DFT results

tetragonal ordered Mg0.5Zn0.5O [P4mm, #99] (+1.5% uniaxial strain along [001]) was studied in rigid-ion Morse (force field), where its energy relative to the unstrained cell equals 1.492 meV/atom and its uniaxial stress, positive in tension equals 3.324 GPa.
monoclinic ordered Ge0.5Si0.5O2 [C2, #5] was studied in DFT (LDA), where its mean electron mass equals 0.62 electron masses.
Within MS2, trigonal Cu2GaO4Sc [P-3m1, #164] (on the lattice of Cu2GaAlO4) is found to have a theoretical smallest direct gap of 1.905 eV.
tetragonal BiO3Sc [P4mm, #99] (at 5 GPa) was studied in DFT (r2SCAN), where its enthalpy relative to the R3c structure equals 110.7 meV/atom.
monoclinic ordered Ga0.5Al0.5P0.75As0.25 [Pm, #6] (+3.6% biaxial strain in the (100) plane) was studied in PBE+D3(BJ), where its theoretical band gap equals 0.87 eV.
A 2D slab of GaNbS2Se2 was studied in DFT-PBE (remark: doubtful), where its ionization potential equals 5.46 eV.
Within RPBE, GeSi5N8 [R-3m] (-2% biaxial strain in the (0001) plane) is found to have a theoretical smallest direct gap of 2.717 eV.
Within DFT-PBE, cubic ordered SrHf0.5Ti0.5O3 [Fm-3m, #225] (+0.8% biaxial strain in the (111) plane) (remark: doubtful) is found to have a hole mass (harmonic mean over directions) of 1.252 m_e.